Computed values

Compound	System	Theory	Remark	Transition-state energy relative to the gas-phase reactant [eV]
reaction Ir(hfac)(CO)2* → Ir(CO)2* + hfac* on Ir(111) precovered with 4.3 C2H5 per nm²	1.61 nm² cell, hfac: hexafluoroacetylacetonate	r²SCAN+rVV10//rev-vdW-DF2	the same calculation in rev-vdW-DF2 missed its lab check on clean surfaces' barriers; the barrier may be too high, as the path starts above the reactants' lowest state; any barrier to entering the layer is left out	-0.54